- a-InGaZnO<sub>4</sub> (low density, 5.24 g/cc), O atom (bonded to 2 In and 1 Ga; 3.21 Å from the defect) at an O vacancy holding one H (charge -1; as H on metal; the missing O was bonded to 2 In and 1 Zn; nearest metals In at 1.6 Å, In at 1.8 Å, Zn at 2.2 Å, Zn at 2.6 Å and In at 3.4 Å): LAK on r2SCAN geometries (remark: such values missed their lab check; a learned potential made the glass; metals trap two of the electrons, and in HSE06 such forms are almost never as stable as charge +1) ¹⁷O NMR quadrupolar coupling parameter C_Q 3.48 MHz